r2SCAN predicts that a Rh2Co(10-10) slab [P-3m1] (6.8 Å thick film) has a surface energy of 2.4 J/m2.
HSE12 predicts that a TiNb(110) slab [P4/mmm] (14.5 Å thick film) (remark: doubtful: it includes the strain energy of another functional's geometry) has a surface energy of 2.3 J/m2.
MACE-MPA-0 (machine-learned potential) predicts that a Ba3TcO6(010) slab [C2/m] (9.0 Å thick film) has a surface energy of 0.7 J/m2.
r2SCAN+rVV10 predicts that a MgSc2Sn2(100) slab [P4/mbm] (3.7 Å thick film) has a surface energy of 1.3 J/m2.